DFT results

Al1 Au2 Ga1 Se4 [I4̄]
functional: r²SCAN+rVV10
quadrupole coupling size (Al): 0.591 MHz
highest NQR line (Al): 0.177 MHz
field gradient Vzz (Se): 10.6 ×10²¹ V/m²
field gradient's asymmetry (Se): 0.80

Ga8 In1 Ru3 Y3 [Pm3̄m]
functional: r²SCAN
electrons per atom (filled shells, In 5p): 1.9
band centre from the Fermi level (filled shells, In 5p): -2.64 eV
electrons per atom (filled shells, Ga 4s): 1.0
band centre from the Fermi level (filled shells, Ga 4s): -6.79 eV
electrons per atom (filled shells, Ga 4p): 2.0
band centre from the Fermi level (filled shells, Ga 4p): -3.31 eV

As1 Bi2 La4 N2 [C2/m]
functional: r²SCAN+rVV10
volume: 30.7 Å³ per atom

P2 Pt1 S3 Y6 [C2/m]
functional: r²SCAN
reflectance (450 nm): 24 %
reflectance (550 nm): 20 %
reflectance (633 nm): 31 %
reflectance (650 nm): 34 %